Simulation summary

With HSE06, we obtain for ZnAl2O4 spinel (Fd-3m) (+1% uniaxial strain along [110]) a calculated smallest direct gap of 5.874 eV, a hole mass (harmonic mean over directions) of 1.124 m_e, an energy relative to the unstrained cell of 0.772 meV/atom and a uniaxial stress, positive in tension of 2.873 GPa. With HSE06+D3, we obtain for C4H6N4O3S2 (P-1) (2 GPa) a calculated smallest direct gap of 4.458 eV. With HSEsol+SOC, we obtain for C14H4S12 (P-1) a calculated smallest direct gap of 1.923 eV. Calculations on barium calcium titanium oxide (BaCaTi2O6) (Pmm2) ((100) biaxial strain, ε = -2.4%) with PBE0+SOC yield a calculated smallest direct gap of 4.314 eV. With HSE06+D3, we obtain for MgAl2GeO6 (P-3m1) a calculated smallest direct gap of 1.699 eV. Calculations on AlGa2N2P (Imm2) with HSE06 yield a calculated smallest direct gap of 1.238 eV. Calculations on Zn3CdHgSeTe4 (Pm) (-1.5% uniaxial strain along [010]) with HSEsol yield a calculated smallest direct gap of 0.643 eV. Calculations on cesium sodium antimonide (CsNa2Sb) (Fm-3m) with GW (G0W0@HSE06) yield a calculated smallest direct gap of 2.008 eV. Calculations on La6O6SeS2 (P-31m) with LAK yield a calculated smallest direct gap of 3.418 eV. Calculations on Al3SbO7 (R3m) with TASK yield a calculated smallest direct gap of 3.682 eV. Calculations on Tl3WO3F3 (R3) (at 2 GPa) with HSE06 yield a calculated smallest direct gap of 4.688 eV and a hole mass (harmonic mean over directions) of 2.480 m_e. Calculations on YScGaN3 (Imm2) (at 7.5 GPa) with r2SCAN yield a calculated smallest direct gap of 1.963 eV. With LDA, we obtain for LiAgC2N2 (R-3m) a calculated smallest direct gap of 1.498 eV. With HSE06, we obtain for Cs6BiSbTe6 (R3m) a calculated smallest direct gap of 1.712 eV and a median energy of the optical transitions of 5.319 eV. Calculations on Mg2SnO4 (C2/m) (-0.75% uniaxial strain along [100]) with HSE06 yield a calculated smallest direct gap of 4.523 eV, a hole mass (harmonic mean over directions) of 1.870 m_e, an energy relative to the unstrained cell of 0.021 meV/atom and a uniaxial stress, positive in tension of 0.163 GPa. With HSE06, we obtain for barium tin sulfide (Ba5SnS6) (C2/m) (under biaxial strain of +3% in the (100) plane, other dimensions fixed) a calculated smallest direct gap of 3.052 eV and a mean in-plane stress, positive in tension of 2.787 GPa. With PBE0@PBE, we obtain for Hf2GeSiO8 (I-4) a calculated smallest direct gap of 7.517 eV. Calculations on calcium indium oxide (Ca3In2O6) (I4/mmm) with r2SCAN yield a calculated smallest direct gap of 2.472 eV. Calculations on HfZr2PtSe8 (P2/m) with Hartree-Fock yield a calculated smallest direct gap of 6.553 eV. Calculations on Zr2Mo3WO16 (P1) with HSE06 yield a calculated smallest direct gap of 4.476 eV. With DSH, we obtain for ordered NaSe0.5S0.5 (P63mc) ((10-10) biaxial strain, ε = -1.6%) a calculated smallest direct gap of 2.538 eV. Calculations on Sr2SnGeO6 (C2/m) (same cell size and shape as Sr2SnRuO6) with optB88-vdW yield a calculated smallest direct gap of 0.826 eV. With rev-vdW-DF2, we obtain for Al2TeSe (P-3m1) a calculated smallest direct gap of 1.364 eV. Calculations on C6H6BrN (P21/m) with HSE06+D3(BJ) yield a calculated smallest direct gap of 4.887 eV.